1. iridium cadmium silicide Ir4Cd3Si (space group Fmmm, #69): r²SCAN V/N 16 Å^3/atom
2. cesium lanthanum manganese chloride CsLaMnCl6 (space group P312, #149), Sb_Mn defect, 1 in every 6 substituted: r²SCAN net spin magnetic moment per cell 26 μB, highest spin moment of any atom 4.580 μB
3. palladium indium germanide Pd5In2Ge (space group Pbam, #55), (100) slab, 11.2 Å slab: r²SCAN average nearest-neighbor distance ⟨dNN⟩ 2.570 Å, film thickness (nucleus to nucleus) 10.00 Å, smallest interatomic separation 2.419 Å
4. Ta2W2VC5 (space group I4/mmm): PET-OMAD-S (machine-learned potential) lowest optical-branch frequency at the BZ center (negative for an imaginary mode) -43.37 cm^-1
5. CaYPt4Sn2 intermetallic (space group P-6m2, #187), (11-20) slab, 9.0 Å slab: HSE calculated band-gap energy 0.0 eV
6. MnRu5 intermetallic (space group P2/m, #10): GGA-PBEsol net magnetization 0.2 μ_B/atom
7. Pb2CdSnTe4 (space group P4mm), neutral Sn-on-Pb antisite (site 2 of 2), 32-atom cell, from the pure elements: AM05 (remark: doubtful: it includes the strain energy of another functional's geometry) energy of formation 0.2 eV
8. Hf4NbC4N (space group R-3m, #166), Zr_Hf defect (next to 6 C), 1 in every 16 substituted: GGA-PBEsol mean density of states in a window of roughly ±0.4 eV centred on EF 0.231 states/eV per atom
9. NiAuSn6 intermetallic (space group C2/m, #12), Pb_Sn defect (site 3 of 4), 1 in every 24 substituted: MACE-MPA-0 (machine-learned potential) substitution energy 0.2 eV
10. GaSi3Sn4Bi4 (space group Cm, #8): HSE V/N 26 Å^3/atom
11. GeSeTe (space group P3m1, #156), nanosheet, number of layers: 1: DFT-LDA ΔEf 0.0 eV/atom
12. Zr5Pb3 intermetallic (space group P6_3/mcm, #193), Ti_Zr defect (8-fold site), 1 in every 20 substituted: HISS mean density of states in a window of roughly ±0.4 eV centred on EF 0.442 states/eV per atom
13. Ra2CaSeO6 (space group Fm-3m, #225): GGA-PBEsol Poisson's ratio νH in the Hill approximation 0.257, polycrystalline longitudinal sound velocity 5.174 km/s, speed of sound (shear waves, polycrystal) 2.959 km/s, ΘD (elastic) 403.9 K
14. yttrium cobalt germanide YCo2Ge2 (space group I4/mmm, #139), (100) slab, 7.8 Å slab: r2SCAN+rVV10 mean density of states in a window of roughly ±0.2 eV centred on EF 0.807 states/eV per atom
15. Ti4Ta4W3 intermetallic (space group C2/m, #12), (110) slab, 8.9 Å slab: r²SCAN mean density of states in a window of roughly ±0.2 eV centred on EF 1.169 states/eV per atom
16. SrAu2SiSe4(100) surface (space group I222, #23), 9.8 Å slab: HISS ionization potential (IP) 6.0 eV
17. ordered Mg0.5Hg0.5Se(110) surface (space group I-42d, #122), 4.2 Å slab: HSE conduction band minimum below the vacuum level 3.6 eV
18. Ag2SnS2Se(100) surface (space group Cmc2_1, #36), 12.2 Å slab: r2SCAN+D3(BJ) ionization potential (IP) 5.6 eV
19. sodium gold cobalt oxide Na2AuCoO4 (space group Amm2, #38): MACE-MPA-0 (machine-learned potential) (remark: not the ground state) Hill-averaged shear modulus GH 19.25 GPa, E_VRH 50.14 GPa, Poisson's ratio νH in the Hill approximation 0.302, polycrystalline longitudinal sound velocity 3.642 km/s, speed of sound (shear waves, polycrystal) 1.939 km/s, ΘD (elastic) 262.5 K
20. LaScGa6 intermetallic (space group P4/mmm, #123), Hg_Ga defect (next to 8 Ga and 4 La), 1 in every 24 substituted: r2SCAN-L mean density of states in a window of roughly ±0.4 eV centred on EF 0.449 states/eV per atom
21. vanadium nickel germanide VNiGe (space group P2_1/m, #11): DFT-LDA calculated band-gap energy 0.0 eV
22. La3Pd4Zn4 (space group C2/m), Ge substituting for Zn, 1 in 12: r²SCAN a-axis length 8.505 Å, b-axis length 14.46 Å, cell parameter along the c axis 4.218 Å, average nearest-neighbor distance at the 5-coordinate dopant site 2.659 Å, volumetric strain based on volume per atom 0.019 %
23. CaPd2GeSi (space group P4/nmm, #129), Vac_Ca^{×} defect, supercell size: 30 atoms: optB88-vdW mean density of states in a window of roughly ±0.4 eV centred on EF 0.500 states/eV per atom
24. BaSr2Fe2SnO9 (space group P-3m1): GGA-PBEsol V/N 12 Å^3/atom
25. Zr3TiN4 (space group I4/mmm), (100) surface, 4.5 Å film: HSE (remark: doubtful: it includes the strain energy of another functional's geometry) surface energy σ 1.5 J m-2
26. MAX-phase Nb2GaC, Ge_C defect, 1 in every 8 substituted: DFT-LDA mean density of states in a window of roughly ±0.4 eV centred on EF 0.461 states/eV per atom
27. lead tin sulfide PbSnS2 (space group P2_1/c, #14), In_Pb defect, 1 in every 8 substituted: r2SCAN+rVV10 a-axis length 5.937 Å, b-axis length 11.45 Å, cell parameter along the c axis 5.925 Å, average nearest-neighbor distance at the 6-coordinate dopant site 2.983 Å, volumetric strain based on volume per atom -1.044 %
28. Ti13Ni2 intermetallic (space group P-1, #2): AM05 mean density of states in a window of roughly ±0.4 eV centred on EF 1.357 states/eV per atom
29. CrRh intermetallic (space group Cmmm, #65): MACE-MPA-0 (machine-learned potential) V/N 13 Å^3/atom
30. Co3Pd2Ni3 (space group R3m): EAM (force field) Hill-averaged shear modulus GH 57.63 GPa, E_VRH 154.5 GPa, C11 258.2 GPa, C12 122.6 GPa, C13 103.5 GPa, C33 277.1 GPa
31. tin germanide Sn3Ge4 (space group P-1, #2), Sb_Sn defect (site 3 of 3), 1 in every 12 substituted: GGA-PBEsol (remark: doubtful) substitution energy 0.5 eV
32. TaPt5 intermetallic, (110)-oriented slab, ≈14-Å-thick layer, film plane {311} in the underlying cubic frame: GGA-PBEsol work function φ 5.4 eV